r2SCAN+rVV10 run on free-standing SnO2 in the rutile structure (P42/mnm, (110) slab, thickness = 4 cation layers), 2×1 cell, with 1 × (3 O replaced by 2 N) on each face per 43 Å² cell (remark: not checked against measurements) finished: mean d(M–N_3c) at the surface = 2.05 Å, average Bader charge of surface N_3c = -1.48 e, mean d(M–O_2c) at the surface = 1.99 Å, average Bader charge of surface O_2c = -1.20 e, mean d(M–O_3c) at the surface = 2.11 Å, average Bader charge of surface O_3c = -1.29 e
r2SCAN+rVV10 run on free-standing wurtzite (P6_3mc) GaN(0001) slab with 6 cation layers, 2×2 cell, with 1 × (NH2⁻ added on the positive face and H⁺ added on the negative face) per 35 Å² cell (remark: not checked against measurements; without spin, though a triplet is lower in r2SCAN+rVV10; it may have no barrier to the lower form; only metastable) finished: ⟨dM–N⟩ for μ_3-N at the negative polar surface = 1.87 Å, Bader charge averaged over N atoms bound to 3 cations on the face with negative polarization charge = -1.44 e, d_avg(NH–cation) for 3-fold coordination at the negative polar surface = 1.95 Å, mean atoms-in-molecules (AIM) charge of NH shared by 3 cations on the negatively poled face = -1.06 e